DFT results

| crystal | space group | system | functional | result |
|---|---|---|---|---|
| SiTe₂ | R3 | - | DD-RSH-CAM with spin-orbit coupling | computed minimum direct energy gap less the fundamental gap with the dielectric-dependent range-separated hybrid DD-RSH-CAM 0.19 eV |
| BaSr2Mg2Cu2P4 | P-3 | (0001) surface | r2SCAN | γ_surf 0.77 J m⁻² |
| In₂Mg₁₃PbAg₄Te₂₀ | P1 | - | r2SCAN+rVV10 | density 4.69 g/cm3; E_compound − E_competing phases 64 meV atom⁻¹; crystal binding energy relative to isolated atoms 3.07 eV per atom |
| LiMgBeAl2PTe4 | P21 | - | r2SCAN | shear modulus 23 GPa; E 60 GPa |
| ScNaS₂ | R-3m | - | r2SCAN+rVV10 | density 2.76 g/cm3; E_compound − E_competing phases -174 meV atom⁻¹; crystal binding energy relative to isolated atoms 4.91 eV per atom |
| Nb₁₂Ta₆LiC₁₅S₆ | P31m | - | r2SCAN | E_compound − E_competing phases 16 meV atom⁻¹; crystal binding energy relative to isolated atoms 7.31 eV per atom; electronic DOS g(E_F) 0.13 per eV per atom |
| La2Ni2O5 | C2/c | - | r2SCAN+U | density 6.88 g/cm3; E_compound − E_competing phases 92 meV atom⁻¹ |
| CdCa₃Se₄ | I4/mmm | - | r2SCAN | r2SCAN high-frequency relative permittivity 6.19 |
| Al2SbAs | R3m | neutral Al vacancy, Al-rich | r2SCAN+rVV10 | ΔE_f 2.74 eV |
| Al₂Cu₃Y | Cmmm | - | r2SCAN | atomic volume 15.7 Å3/atom |
| HfMgNa₂Te₄ | P2/m | - | r2SCAN | bulk modulus B 34 GPa |
| MnNiSi₂O₆ | P2₁/c | - | r2SCAN+U | density 4.11 g/cm3; E_compound − E_competing phases -4 meV atom⁻¹ |
| (10-10)-oriented Sn₄Ag₄Ni surface | P-6m2 | ISPIN = 1 | r2SCAN | γ_surf 0.75 J m⁻² |
| Au₁₂Ti₂₈Si₂C₂₁ | P-1 | - | r2SCAN | density 8.32 g/cm3; E_compound − E_competing phases 19 meV atom⁻¹; crystal binding energy relative to isolated atoms 6.23 eV per atom; electronic DOS g(E_F) 0.38 per eV per atom |
| BaH₂ | Fm-3m | - | HSE06 with spin-orbit coupling where it matters, averaged at 300 K, over all directions | avg. m_h* at the HSE06 level 0.45 m0 |
| Ba2CdHfO5 | Pmma | - | r2SCAN | bulk modulus B 115 GPa |
| Ba₂Sb₂O₅ | Pnma | - | r2SCAN | E_f -2.27 eV per atom |
| Hf2TaN3 | P-3m1 | - | r2SCAN | bulk modulus B 304 GPa |
| AlTa52Se27 | I4 | - | r2SCAN+D4 | atomic volume 24.5 Å3/atom |
| Zr₄TlC₂Bi₃ | R-3m | - | r2SCAN | E_f -0.62 eV per atom |
| Be3B2N4 | P63mc | - | r2SCAN | atomic volume 6.3 Å3/atom |
| Ta6W5Sn2 | I4/mmm | - | r2SCAN | E_f 0.01 eV per atom |
| (112)-oriented Bi₂K₆O surface | C2/c | - | r2SCAN+rVV10 | γ_surf 0.35 J m⁻² |
| NbTi₄N₅ | C2/m | - | r2SCAN | density 6.04 g/cm3; crystal binding energy relative to isolated atoms 6.69 eV per atom; electronic DOS g(E_F) 0.413 per eV per atom |
| ZnSe | Pm-3n | As on Se's site | the study of a defect (r2SCAN+rVV10, against HSE06's band edges) | mid-gap defect formation energy in the most favourable chemical-potential limit 0.77 eV |
| CuPt₂Lu | P4/mmm | - | r2SCAN | shear modulus 71 GPa; E 187 GPa |
| YI₃ | R-3 | - | r2SCAN's bands and phonons, by Fröhlich's formula | Fröhlich parameter max(α_e, α_h) with r²SCAN phonons 3.2 |
| ZnRbSb | P4/nmm | - | r2SCAN+rVV10 | E_f -0.44 eV per atom |
| (001)-oriented Co₇Ge₂ surface | C2/m | slab: large | r2SCAN | fluorine adsorption energy calculated with the r²SCAN functional -0.01 eV |
| Ca₂SrGeS₄ | Cm | - | r2SCAN | net magnetization 0.00 μ_B/atom |
| Fe₈CuBa₇As₁₆O₄₄ | Pm | - | HSE06 | atomic volume 16.1 Å3/atom |
| ZrLu₂CaTe₆ | Fdd2 | - | G0W0 with spin-orbit coupling | computed bandgap 0.86 eV |